Computed values

We ran r2SCAN+rVV10 on 1.6 HF nm⁻² adsorbed on fluorinated anatase TiO2(001) bearing 4.7 terminal F nm⁻² (1.28 nm² cell) (remark: a rebuilt layer, which a real surface needn't reach; from a provisional projection) and found that its initial-state average ICOHP of the back bonds to Ti left unbroken, for surface O that gains 2 added H neighbours is -6.51 eV and its ICOHP_avg,after of retained O–Ti back bonds for surface O coordinated by 2 added H is -2.83 eV.